Within DFT-r2SCAN, MgMnGa in Imma is found to have a net spin moment of 0.00 μB/atom.